Computed values

grain-boundary H in fcc Cu, S11 (113)[1-10] symmetric tilt boundary, most stable site, one solute atom per 0.85 nm²
functional: r²SCAN
distance from the H solute to the nearest Cu atom: 1.78 Å
Bader partial charge of the H impurity atom: -0.28 e
Voronoi volume of the H solute: 7.0 Å^3